Computed values

According to r2SCAN on r2SCAN+rVV10 geometries, the reaction Si-H + HF → Si-F + H2 of one molecule with one Si-H bond in amorphous hydrogenated silicon nitride (SiN:H) with 20 atomic percent hydrogen (simulation cell Si44N62H26) (at one typical bond of length 1.47 Å, where the Si under attack is bound to H at 1.47 Å and three N at 1.74, 1.75 and 1.77 Å, and the departing H to 1 Si) (remark: the same calculation in r2SCAN+rVV10 missed its lab check on reaction energies; the glass is a bond-switching model) has a reaction energy ΔE (from the isolated molecule and bare glass, byproduct released as gas, negative if favorable) of -1.45 eV.
At the r²SCAN level, F on O's site next to N on O's site in HfZrO4 in Pc (polar orthorhombic phase, Hf and Zr in alternate (001) planes, charge +2, at a 3-fold site of O, C1 symmetry) (remark: the structure may be metastable in r2SCAN) shows a nitrogen–oxygen bond distance in the defect center of 1.547 angstrom, a ⟨d(F–Hf)⟩ over 2 Hf neighbors of the defect F of 2.191 angstrom and a total spin moment m_spin of 0 μ_B.
At the PBEsol on HSE06 geometries level, lanthanum at the zirconium position (LaZr) in m-ZrO2 (charge +1, spin 1, about C1 symmetry, nucleus: Zr with 7 O at 2.03 to 2.45 Å, 2.06 Å from the atom with the most spin) (remark: a lower, rearranged state exists) shows a CQ(⁹¹Zr) of 28.0 MHz and a site spin magnetisation (Voronoi-cell integration) of -0.010 electrons.
According to r2SCAN-D4//ωB97X-D3(BJ), the gas-phase dissociative ionization e⁻ + Si(NMe2)3(OiPr) → Si(NMe2)3 + OiPr⁺ (rearranged) + 2 e⁻ (remark: not checked against measurements) has a 0 K thermochemical threshold energy of 10.58 eV.